Computed values

Nb4N5 in I4/m by DFT-PBEsol → calculated density 7.39 g/cm^3, density of states at the Fermi energy 0.20 per eV per atom
HgGa₂O₄ in Fd3̄m by hybrid DFT (HSE06) → calculated E_g (direct) 2.22 eV, calculated band gap in the presence of spin-orbit coupling 2.13 eV, calculated density 8.20 g/cm^3, decomposition energy (negative if stable) 44 meV/atom
Rb2MgSnSe4 in I-42m by hybrid DFT (HSE06) → calculated band gap 2.95 eV
LiGeO2F in Pnma by r2SCAN+rVV10 → bulk modulus K 154 GPa
Hf₂Nb₅C₅ in P1̄ by DFT (r2SCAN) → heat of formation -0.74 eV atom⁻¹
ordered K₃TlTa₀.₅Nb₀.₅O₃F₃ in Amm2 by r2SCAN+rVV10 → magnetization M 0.00 Bohr magnetons per atom
CaScAl₃O₇ in P1̄ by HSEsol → heat of formation -3.31 eV atom⁻¹
MgRhSb in Pnma by r2SCAN+rVV10 → bulk modulus K 106 GPa
BaB₂O₄ in R3̄c by DFT (r2SCAN) → calculated density 3.72 g/cm^3, atomisation energy per atom 6.58 eV atom⁻¹; vs experiment: BaB2O4 (β, R3c): density = 3.85 g/cm³ (calculated from X-ray cell, X-ray diffraction)
perovskite GdGaO₃ by hybrid DFT (HSE06) → highest magnetic moment on any atom 6.87 Bohr magnetons, saturation magnetization 0.00 T, ferromagnetic stabilization energy relative to the lowest competing magnetic order -1 meV per magnetic atom
(101) Pd₁₇Tl₇ surface in P4/mmm by DFT (r2SCAN) → molecular H₂O adsorption energy (DFT, r2SCAN) -0.38 eV
(102) MgAl₂SiP₄ surface in I4̄2m by DFT (r2SCAN) → surface energy γ 0.97 J m-2
InBO₂ in R3̄ by DFT (r2SCAN) → bulk modulus K 37 GPa
Zr₁₅WO₉N₁₆ in R3 by DFT (r2SCAN) → decomposition energy (negative if stable) 40 meV/atom
ordered K₀.₅Li₀.₅Pt₂Al₄ in R3̄m, compare: mixture by DFT-PBEsol → volume V from the PBE functional revised for solids (PBEsol) 18.17 Å³ per atom, E_f (PBEsol) -0.752 eV atom⁻¹
MgGa₂S₄ in I4̄2m by r2SCAN+rVV10 → magnetization M 0.00 Bohr magnetons per atom